DFT results

orthorhombic Ga2AlAs2Sb (Pmn21, no. 31) | HSE06@PBE | calculated band gap: 1.30 eV
Y2ScInN4 (P4mm), C substituting for N (next to 4 In, 1 Sc and 1 Y), 1 in 16 | DFT-LDA (remark: doubtful) | net spin moment of the cell: 0.480 μB | largest spin moment on one atom: 0.079 μB
hexagonal TaSi2 | DFT (PBE) (remark: doubtful: it includes the strain energy of another functional's geometry) | energy of formation: -0.47 eV per atom [experiment: formation enthalpy -119.2 kJ/mol (hexagonal)]
monoclinic In4GaP3As2 (Cm, no. 8), P_As^0 (next to 4 In), 30-atom simulation cell, with respect to the elemental phases | MACE-MPA-0+D3(BJ) (machine-learned potential) | defect formation energy: -0.10 eV
Pd3CuSn4 (P-3m1) | DFT (PBEsol) | density of states within about 0.2 eV of the Fermi level: 0.396 states/eV per atom
B1 TiC (110) surface, thickness t = 6.1 Å | DFT (PBE) | density of states within about 0.2 eV of the Fermi level: 0.216 states/eV per atom
tetragonal Sr2HfSnO6 (100) surface (I4/m, no. 87), thickness t = 5.6 Å | r2SCAN+D3(BJ) | calculated band gap: 3.56 eV
orthorhombic K3AuGe4 (Pmmn, no. 59), V_Au^0, 32-atom simulation cell, with respect to the elemental phases | DFT (PBEsol) (remark: doubtful) | defect formation energy: 1.32 eV
trigonal Al3As2Sb (P3m1, no. 156) | HSE06@PBE | calculated smallest direct gap: 1.386 eV
α-Ga2O3 (0001) surface, thickness t = 13.4 Å | HSE06@PBE | calculated smallest direct gap: 4.556 eV [experiment: bulk Ga2O3 (α (corundum), R-3c): smallest direct gap 5.3 eV]
trigonal GaAlN2 (P3m1, no. 156) | PBEsol+D3 (remark: doubtful: it includes the strain energy of another functional's geometry) | energy of formation: -1.25 eV per atom
monoclinic MgCd4HgS6 (Cm, no. 8) | DFT (r2SCAN) | mean distance from S to its 4 nearest neighbours: 2.536 Å
monoclinic TiMoSi2 (P21/m, no. 11) | DFT-LDA | energy of formation: -0.59 eV per atom
hexagonal MnZnO2 (P-6m2, no. 187) | WC (remark: not the ground state) | calculated band gap: 0.00 eV
tetragonal Rb4HCl3 (110) surface (P4/mmm, no. 123), thickness t = 6.5 Å | PET-MAD-S 1.6 (machine-learned potential) | surface energy: 0.13 J/m²
CaF2-type NiSi2 | DFT (PBEsol) | density of states at the Fermi level: 0.291 states/eV per atom | mean Fermi velocity: 6.610 10⁵ m/s
monoclinic InGaAl2O6 (Cm, no. 8), V_Al^0 (4-fold site), 30-atom simulation cell | DFT (PBE) | net spin moment of the cell: 3 μB | largest spin moment on one atom: 0.583 μB
monoclinic NaO3Cl (P21/m, no. 11) | DFT (PBEsol) | shortest distance between two atoms: 1.489 Å
cubic BaTiO3, V_Ba^0, 40-atom simulation cell | DFT-LDA | mean outward shift of the defect site's first shell of neighbours: 0.037 Å | largest shift of a host atom: 0.062 Å
rutile WO2 (P42/mnm), (100) surface, 12.5 Å film | DFT (PBE) | mean distance to the nearest neighbour: 1.944 Å | distance between the film's outermost nuclei: 12.57 Å | shortest distance between two atoms: 1.873 Å
monoclinic PdNi5 (100) surface (C2/m, no. 12), thickness t = 3.8 Å | DFT (PBEsol) | net moment: 0.74 μB per atom
Ca3Ag3P2As (P-62m), (10-10) surface, 18.1 Å film | DFT (PBEsol) | ionization potential: 2.40 eV
trigonal PbSiGe2 (11-20) surface (P3m1, no. 156), thickness t = 6.3 Å | DFT (PBEsol) | surface energy: 0.70 J/m²
monoclinic Ca3MnO4 (C2/m, no. 12), Sc_Ca (site 1 of 2), biaxially strained by +0.5% in the (010) plane ({110} in cubic notation), 8.33% replaced by scandium | DFT (PBEsol) | lattice constant a: 10.98 Å | lattice constant b: 3.270 Å | lattice constant c: 5.771 Å | mean distance from the doped site to its 6 nearest neighbours: 2.193 Å | change in volume per atom: -1.017 %
orthorhombic Al3GaAs2Sb2 (Pmm2, no. 25) | PET-MAD-S 1.6 (machine-learned potential) | energy of formation: -0.38 eV per atom
H4CoO2Cl2 (C2/m) | DFT (PBEsol) (remark: doubtful) | calculated widest gap near the Fermi level: 1.051 eV
orthorhombic PtSi (Pnma), (010) surface, 5.4 Å film | DFT (PBEsol) | density of states within about 0.2 eV of the Fermi level: 0.384 states/eV per atom
rhombohedral GaInO3 (11-20) surface (R3c, no. 161), thickness t = 5.3 Å | PET-OMAD-S+D3(BJ) (machine-learned potential) | surface energy: 1.55 J/m²
Zn2PBr (P3m1) | PBEsol+D3(BJ) | shear modulus (Hill average): 15.87 GPa | Young's modulus (Hill average): 42.78 GPa | elastic constant C11: 103.4 GPa | elastic constant C12: 57.03 GPa | elastic constant C13: 16.07 GPa | elastic constant C33: 65.05 GPa
rhombohedral Ni3TeP3Cl3 (R3, no. 146), free-standing 2D crystal, 1L | PBE+D3(BJ) | cleavage energy: 0.55 J/m²
rhombohedral In2GaAl2P5 (11-20) surface (R3m, no. 160), thickness t = 6.0 Å | DFT-LDA (remark: doubtful: it includes the strain energy of another functional's geometry) | surface energy: 0.94 J/m²
Hf2TiCN2 (P3m1) | SevenNet-0 (machine-learned potential) | bulk modulus: 249 GPa